Compound; Space group; System; Theory; Remark; Result
the gas-phase reaction TiCl3(NEtMe) → TiCl3 + NEtMe; -; -; a collision-limit estimate on PBE0-D3(BJ); not checked against measurements; "upper limit of log10 k∞ (k∞ in s⁻¹) at 200 °C -12.6; upper limit of log10 k∞ (k∞ in s⁻¹) at 300 °C -7.0; upper limit of log10 k∞ (k∞ in s⁻¹) at 400 °C -3.2"
a-InGaZnO4 at a low density of 4.75 g/cm³; -; Zn atom (bonded to 4 O at 1.93 to 2.17 Å), pristine, quenched model 1; r2SCAN with semicore states; "such values missed their lab check; a learned potential made the glass"; ⁶⁷Zn quadrupole coupling constant (C_Q) 50.3 MHz
zincblende Si0.5Ge0.5; -; Pt dopant on a Si site (PtSi), atomically ordered alloy, global-minimum geometry for each charge state q; r2SCAN; "the same atoms are lower as another defect; the spin is unsure; not checked against measurements"; "trap level Et − Ev (0/-) 0.61 eV; rate of change with pressure of ET − EV for the (0/-1) level 3 meV/GPa; pressure coefficient of the depth of the (0/-1) charge transition level below the conduction band edge -21 meV/GPa"
reaction Ir(C2H4)2Cp(g) + 5/2 H2(g) → Ir(s) + 9/2 C2H4(g); -; -; RPBE//rev-vdW-DF2; this method missed its lab check, putting depositions too far uphill; "reaction energy from total electronic energies -0.77 eV; ΔrG at 200 °C, pi = 1 bar for every gas -1.74 eV; ΔrG at 300 °C, pi = 1 bar for every gas -1.99 eV; ΔrG at 400 °C, pi = 1 bar for every gas -2.23 eV"
polar orthorhombic (Pca21) ZrO2 with Ba on 3.12% of the cation sites and compensating vacancies on 1.56% of the O sites; -; (001) film, equibiaxial strain -2%, one SQS realization (Zr31BaO63), lowest unconstrained path found for polarization switching in 32 f.u.; HSE06 on r2SCAN+rVV10 geometries; -; calculated band gap (at the transition state) 5.33 eV
ordered Hf0.5Zr0.5O2; Pc, No. 7; H interstitial defect (H_{i}), polar orthorhombic phase, Hf and Zr in alternate (001) planes, charge +1, C1 symmetry, local vibrational mode: the highest of 3, mainly a stretch of O-H; r2SCAN; -; "1D anharmonic fundamental frequency along this mode 3381 cm⁻¹; anharmonic first-overtone frequency 6567 cm⁻¹; ν_anh(0→1) with D replacing H 2497 cm⁻¹; hydrogen-to-deuterium ratio of anharmonic vibrational wavenumbers 1.354; (ν_anh − ν_harm)/ν_harm -5.2 %"
second transition state in the aqueous oxidation of the Ge-Sn bond of GeF3-SnH3 (a cluster model of GeSn) by peracetic acid; -; "3 further explicit waters, etchant at 1 mol/L, multistep oxidation; at this point: Sn-O forms, Ge-Sn breaks and H transfer"; ωB97M-V/SMD//B3LYP-D4; -; "Ge–Sn(leaving group) Wiberg bond index 0.14; IAO partial charge of the central Ge 1.03 e; partial charge on the leaving tin from intrinsic atomic orbital analysis 1.02 e"
gas-phase dissociative ionization e⁻ + MoO2Cl2(SMe2) → MoOCl2(SMe2) + O⁺ + 2 e⁻; -; -; ωB97M-V//ωB97X-D3(BJ); "not checked against measurements; a ground state's spin is unsure"; Eth (thermochemical, 0 K) 18.96 eV
wurtzite zinc oxide; -; vacancy–Li complex (VZn–LiZn), charge -2, spin 1/2, about C1 symmetry, nucleus: Zn with 4 O at 1.93 to 1.98 Å, 1.97 Å from the atom with the most spin; HSE06; the isotropic part lacks core polarization; "principal component of A(⁶⁷Zn) with the smallest absolute value -16.1 MHz; middle ⁶⁷Zn A-tensor principal value (ordered by magnitude) -21.2 MHz; largest-magnitude principal value of the ⁶⁷Zn hyperfine tensor -23.5 MHz"
HgCs; P-1, No. 2; r2SCAN-optimized geometry with lattice parameters a < b < c; r2SCAN with spin–orbit coupling + Boltzmann transport with a constant mean free path; "the same calculation in r2SCAN missed its lab check; the mean Hall coefficient's sign depends on the scattering that is assumed"; 295 K ordinary Hall coeff. (low field, avg. over directions, − for electrons, + for holes) 4.92 ×10⁻¹⁰ m³/C
a free-standing (101) film of 6 cation layers cut from tetragonal (P42/nmc) HfO2; -; indexed on a 3.6 × 3.6 × 5.2 Å cell, bare, doped with 2 N for O and 1 O vacancy per 45 Å² cell, dopants in the outermost cation layer; LDA on r2SCAN+rVV10 geometries; "the same calculation in r2SCAN+rVV10 missed its lab check; the doped film is only metastable; the doped film is only metastable with the dopants in the middle"; segregation energy relative to the middle of the film (negative if favorable) -0.273 eV per N
α-cristobalite SiO2(101) with 4.9 single silanols per nm²; -; adsorbed product of the step O-SiMe3* + H → O-SiMe2(CH2)* + H2 (earlier: SiMe3(NMe2) binds at O-H and loses NMe2 as HNMe2), coverage 0.61 per nm²; r2SCAN on r2SCAN+rVV10 geometries; the product may have lower forms; change in vacuum level on adsorption (after minus before) -0.31 eV
PdSi; Pnma; Pd-Si divacancy; r2SCAN + transition-state theory with r2SCAN vibrations; "this method missed its lab check on diffusion in compounds; a lower path may exist"; log10 of the defect diffusion coefficient along the a axis in cm²/s at 300 °C -10.2
rutile tin dioxide; -; Sn-vacancy-assisted migration of Sn-site Ti, path: the lowest for long-range travel along one line, charge -4; r2SCAN; not checked against measurements; "lowest principal component of the activation elastic dipole tensor, transition state minus the orientation average of the ground state (positive if the crystal expands) -11.3 eV; second-largest eigenvalue of the migration dipole tensor P_sad − ⟨Pgs⟩, ground state averaged over its orientations, positive sign for dilation -5.4 eV; maximum eigenvalue of the elastic dipole difference P_saddle − ⟨Pgs⟩, with ⟨ ⟩ the average over orientations (positive = expansive) 16.0 eV"
clean Co(0001); -; "HfCl4 adsorbed on a full inhibitor layer of (dimethylamino)trimethylsilane (bound by SiMe3(NMe2) → SiC5H14N* + ½ H2; 2.0 per nm²), A = 1.47 nm² per cell"; r2SCAN+rVV10; it binds more strongly between the inhibitors; "nearest-neighbor distance from the molecule's Cl to surface Co 3.33 Å; Hf height of the precursor above the pristine layer's top heavy atom 0.1 Å; net charge of the adsorbed molecule by Bader charge analysis -0.07 e"
boron nitride; F-43m, No. 216; vacant B site (VB), charge 0, spin 3/2, about Td symmetry, nucleus: B with 4 N at 1.56 Å, 2.97 Å from the atom with the most spin, mean of 6 alike; r2SCAN on HSE06 geometries; -; "nuclear quadrupole coupling constant of ¹¹B -0.03 MHz; Voronoi spin population of the atom -0.001 electrons"
aq. reaction producing GeHF(SiH3)2 + SiH4 from HF + GeH(SiH3)3; -; 1 mol dm⁻³ in pure water, undissociated forms, no explicit solvent; DLPNO-CCSD(T)/CBS//B3LYP-D4 plus ωB97M-V/SMD solvation; "checked against only a few measurements; the continuum hydrates HF too weakly"; Gibbs free energy of reaction at 25 °C -12.6 kJ mol⁻¹
SnNi2Zr2; P4/mbm, No. 127; -; HSE06; "not checked against measurements; the lattice has imaginary phonons at 295 K in one or more functionals"; "AFS (sum of spin-up and spin-down) 17.0 Å⁻²; ⟨vF⟩ 5.60 ×10⁵ m/s; g(EF), electronic density of states per atom at the Fermi level 0.339 states/(eV atom)"
a-Si3N4 with 4.3 NH2/nm² and 4.3 NH/nm²; -; "reaction Mo(CO)6 → Mo(CO)5* + CO at a full inhibitor layer of 1,2,4-triazole (bound by triazole + NH2* → C2H2N3* + NH3; 3.4 per nm²), less one molecule per cell,, A = 1.16 nm² per cell"; r2SCAN+rVV10; "one patch of a glass that a learned potential made; the slab has a lower form"; "length of the reacting Mo–N bond in the transition-state structure 3.11 Å; length of the reacting Mo–C bond in the transition-state structure 2.96 Å"
a-InZnO (In:Zn = 1:3); -; "Zn atom (bonded to 4 O; 3.88 Å from the defect) at an O vacancy (charge +2; the missing O was bonded to 3 In and 1 Zn; nearest metals In at 2.0 Å, In at 2.2 Å, In at 2.6 Å, Zn at 2.8 Å and Zn at 2.9 Å)"; r2SCAN; "not checked against measurements; a learned potential made the glass; includes a lasting rearrangement of the glass; without the cell's charged background, about 0.2 eV higher per unit of positive charge; with the core hole its sign may differ"; "initial-state Zn 1s core-level binding energy shift relative to the Zn average in the defect-free film -0.02 eV; initial-state ΔBE(Zn 1s) vs. the same atom without the defect -0.11 eV"
O interstitial in 1:1:2 (In:Ga:Zn) amorphous In-Ga-Zn oxide; -; peroxide-type site, coordination in charge state 0: O_a (Ga 1.96 Å, Zn 2.06 Å), O_b (Ga 1.88 Å, Zn 1.93 Å); HSE06; "a learned potential made the glass; not checked against measurements, and a related check on crystals missed; the RPA puts such levels lower in energy; one site in one model"; trap depth Ec − Et (0/2-) 1.40 eV
electron-attachment-induced fragmentation of vapor-phase PH2(CF3) into PH(CF3)⁻ and neutral H; -; -; PBE0-D3(BJ)//ωB97X-D3(BJ); not checked against measurements; Eth (thermochemical, 0 K) 1.42 eV
gas-phase ligand-exchange TS for Ta(CH3)3Cl2 + Si2H6 → TaH(CH3)3Cl + SiH3SiH2Cl; -; on the singlet surface; ωB97X-D3(BJ); -; "incipient Si–Cl bond distance 2.34 Å; Mayer bond order of the forming Si-Cl bond 0.62"
amorphous TiO2 with 4.1 OH per nm², carrying the product of O-H* + MoCl5 → O-MoCl4* + HCl; -; H2 adsorbed, 1.46 nm² cell; transition-state theory on optB88-vdW//r2SCAN+rVV10; "not checked against measurements; one patch of a glass that a learned potential made"; "log10 of the first-order rate constant for molecular desorption in s⁻¹ at 350 °C 13.1; log10 of the first-order rate constant for molecular desorption in s⁻¹ at 450 °C 13.1"